First-principles data

rs-AlN with 8.33 cation% Zn and 8.33 cation% Hf, stress-free, one quasi-random Al40Zn4Hf4N48 cell
functional: DFT (PBEsol)
remark: not checked against measurements
lattice constant a: 4.128 Å

polar Pca2₁ ZrO2 with cation-site Al and anion-site F fractions of 3.12% and 1.56% respectively, stress-free, one quasi-random Zr31AlO63F cell
functional: r2SCAN+rVV10
remark: not checked against measurements
lattice constant a: 5.275 Å
lattice constant b: 5.049 Å
lattice constant c: 5.080 Å

Ga-doped rutile TiO2 with 2 Ga replacing Ti and 2 interstitial Li per 8 formula units, lowest arrangement found, stress-free, space group C2, the ideal rutile cell's axes a ≤ b
functional: DFT (PBEsol)
remark: not checked against measurements; functionals give different forms of the rutile cell
lattice constant a: 4.946 Å
lattice constant b: 4.973 Å
lattice constant c: 2.873 Å
volume per formula unit: 34.98 Å³
largest deviation of a cell angle from 90°: 8.2 degrees

NaCl-type lanthanum monoselenide
functional: RPBE
remark: without dispersion, so weakly bound layers or chains may lie too far apart
lattice constant a: 6.160 Å
measured: a = 6.06 Å (rock-salt)

B-substituted GaN in the layered hexagonal phase, kept flat, with B at 8.33% cation-site occupancy, clamped to the wurtzite phase's (0001) plane at +1% biaxial strain, one quasi-random Ga44B4N48 cell
functional: DFT-LDA
remark: not checked against measurements
lattice constant a: 3.132 Å
lattice constant c: 5.043 Å

wurtzite GaN:Zn (18.8% of cation sites) with compensating N vacancies (6.25% of N sites), stress-free, one quasi-random Ga39Zn9N45 cell
functional: hybrid DFT (HSE06)
remark: not checked against measurements
lattice constant a: 3.222 Å
lattice constant c: 5.225 Å

La4As3 (I-43d)
functional: DFT (r2SCAN)
remark: without dispersion, so weakly bound layers or chains may lie too far apart
lattice constant a: 9.228 Å

zinc blende AlN with Zn on 16.7% of the cation sites and Ti on 16.7% of the cation sites, stress-free, one quasi-random Al32Zn8Ti8N48 cell
functional: r2SCAN+rVV10
remark: not checked against measurements
lattice constant a: 4.435 Å

perovskite-phase SrTiO3 with Cd occupying 1 of the Sr sites in 8 formula units, stress-free, space group C2, pseudocubic axes a ≤ b ≤ c
functional: DFT (PBEsol)
remark: not checked against measurements
lattice constant a: 3.878 Å
lattice constant b: 3.881 Å
lattice constant c: 3.881 Å
volume per formula unit: 58.40 Å³
mean bond angle at the anions that join octahedra: 164.5 degrees

zirconium-doped wurtzite GaN (12.5% of the cation sites) with 4.17% compensating cation vacancies, stress-free, one quasi-random Ga40Zr6N48 cell
functional: hybrid DFT (HSE06)
remark: not checked against measurements
lattice constant a: 3.249 Å
lattice constant c: 5.168 Å

O-deficient orthorhombic Pca2_1 Hf0.5Zr0.5O2 with uncompensated vacancies on 1.56% of the O sites, (111) film at 0% biaxial strain, one quasi-random Hf16Zr16O63 cell
functional: DFT (r2SCAN)
remark: not checked against measurements
lattice constant a: 5.264 Å
lattice constant b: 5.054 Å
lattice constant c: 5.071 Å

GaN (wurtzite), Sc content 41.7% of cation sites, (0001) film at +3% biaxial strain, one quasi-random Ga28Sc20N48 cell
functional: DFT (PBEsol)
remark: not checked against measurements
lattice constant a: 3.431 Å
lattice constant c: 4.947 Å

cubic rocksalt (B1) ZnO with 41.7% magnesium substitution on the cation sublattice, stress-free, one quasi-random Zn28Mg20O48 cell
functional: DFT (PBEsol)
remark: not checked against measurements
lattice constant a: 4.244 Å

TiO2:Al (rutile, 2 Al_Ti + 1 V_O in 8 f.u.), lowest arrangement found, (101) film clamped to the lattice of SnO2, space group P1, the ideal rutile cell's axes
functional: DFT-LDA
remark: not checked against measurements
lattice constant a: 4.692 Å
lattice constant b: 4.725 Å
lattice constant c: 2.891 Å
volume per formula unit: 31.94 Å³
largest deviation of a cell angle from 90°: 4.1 degrees

layered hexagonal (held flat) Al0.75Sc0.25N with Y on 12.5% of the cation sites, stress-free, one quasi-random Al30Sc12Y6N48 cell
functional: DFT-LDA
remark: not checked against measurements
lattice constant a: 3.462 Å
lattice constant c: 4.320 Å

rock salt Al0.75Sc0.25N with Zn on 2.08% of the cation sites and O on 2.08% of the anion sites, stress-free, one quasi-random Al35Sc12ZnN47O cell
functional: DFT (PBEsol)
remark: not checked against measurements
lattice constant a: 4.176 Å

wurtzite AlN alloyed with Ca and Hf at 16.7% and 16.7% of the cation sites, respectively, stress-free, one quasi-random Al32Ca8Hf8N48 cell
functional: DFT (PBEsol)
remark: not checked against measurements
lattice constant a: 3.303 Å
lattice constant c: 5.135 Å

polar orthorhombic (Pca21) Hf0.5Zr0.5O2 with Si on 6.25% of the cation sites, (111) film at -2% biaxial strain, one quasi-random Hf15Zr15Si2O64 cell
functional: r2SCAN+rVV10
remark: not checked against measurements
lattice constant a: 5.262 Å
lattice constant b: 4.975 Å
lattice constant c: 5.011 Å

rutile TiO2 supercell (8 formula units) with 1 Al substituting for Ti and 1 F for O, lowest arrangement found, (110) film clamped to the lattice of IrO2, space group Cm, the ideal rutile cell's axes a ≤ b
functional: DFT (PBEsol)
remark: not checked against measurements
lattice constant a: 4.475 Å
lattice constant b: 4.475 Å
lattice constant c: 3.154 Å
volume per formula unit: 31.58 Å³
largest deviation of a cell angle from 90°: 1.0 degrees

polar orthorhombic (Pca21) ZrO2 with Ge on 6.25% of the cation sites and uncompensated vacancies on 3.12% of the O sites, stress-free, one quasi-random Zr30Ge2O62 cell
functional: hybrid DFT (HSE06)
remark: not checked against measurements
lattice constant a: 5.289 Å
lattice constant b: 5.050 Å
lattice constant c: 5.113 Å

Y-substituted GaN in the layered hexagonal phase, kept flat, with Y at 8.33% cation-site occupancy, clamped to the wurtzite phase's (0001) plane at +2% biaxial strain, one quasi-random Ga44Y4N48 cell
functional: r2SCAN+rVV10
remark: not checked against measurements
lattice constant a: 3.296 Å
lattice constant c: 4.881 Å

L21 YPd2In
functional: DFT (r2SCAN)
remark: the lattice has imaginary phonons at 295 K in one or more functionals
lattice constant a: 6.752 Å

layered hexagonal (held flat) Al0.75Sc0.25N with Ge on 12.5% of the cation sites and compensating vacancies on 4.17% of the cation sites, stress-free, one quasi-random Al28Sc12Ge6N48 cell
functional: DFT (r2SCAN)
remark: not checked against measurements
lattice constant a: 3.404 Å
lattice constant c: 4.306 Å

LuPtP (P-6m2)
functional: DFT (r2SCAN)
remark: the lattice has imaginary phonons at 295 K in one or more functionals
lattice constant a: 4.069 Å
lattice constant c: 3.799 Å